Simulation summary

We ran DFT-HSE06 on CaHfO3 (No. 161) (remark: doubtful: two programs disagree under PBEsol) and found that its formation energy per atom is -3.45 eV/atom. Measurements on CaHfO3 (Pnma) find a formation enthalpy of -433 kcal/mol (298 K).
When CaGa2O4 (No. 63) is calculated with DFT-PBEsol, the electron effective mass is 0.26 m0.
When VO (P4/nmm) is calculated with MN12-SX, the DOS within ~0.2 eV of EF is 0.377 states/eV per atom and the ⟨vF⟩ is 6.735 10⁵ m/s.
We ran DFT-HSE06 on HgMg2S2Te (No. 156) and found that its calculated E_gap is 0.33 eV.
When HfZrNi4 (F-43m) is calculated with PBEsol+DMFT, the maximum PM-phase persistent d-shell moment is 0.050 Bohr magnetons, the largest instantaneous d-shell magnetic moment is 1.050 Bohr magnetons and the quasiparticle mass enhancement 1/Z is 1.195.
We ran DFT-HSE06 on In2Al2P3As (R3m) (remark: doubtful: it includes the strain energy of another functional's geometry) and found that its formation energy per atom is -0.48 eV/atom.
We ran DFT-r2SCAN on BaAg2HfS4 (I222) and found that its total (electronic + ionic) dielectric constant is 12.7.
When Cs2CaMgF6 (No. 225) is calculated with DFT-r2SCAN, the lowest optical-branch frequency at the BZ center (negative for an imaginary mode) is 87.29 cm^-1, the mean clamped-ion dielectric constant is 2.334, the static refractive index n(0) averaged over directions is 1.528 and the refractive index difference ne − no is 0.000.
When Zn3TeN4 (I-42m) is calculated with DFT-PBEsol, the C13 is 122.9 GPa, the C33 is 202.3 GPa, the C44 is 99.06 GPa, the Poisson's ratio νH in the Hill approximation is 0.302, the longitudinal sound velocity vl (polycrystalline) is 6.146 km/s and the vt (polycrystal) is 3.274 km/s.
We ran DFT-HSE06 on CaPdCuGa2 (No. 119) and found that its DOS within ~0.2 eV of EF is 0.353 states/eV per atom.
When K2ThCu2S4 (No. 12) (at 3 GPa) is calculated with DFT-HSE06 (remark: without LO-TO splitting), the highest-frequency Γ mode without LO–TO splitting is 323 cm^-1.
We ran DFT-PBEsol on Bi3SbO2Se4 (No. 8) and found that its lowest optical-branch frequency at the BZ center (negative for an imaginary mode) is 39.58 cm^-1.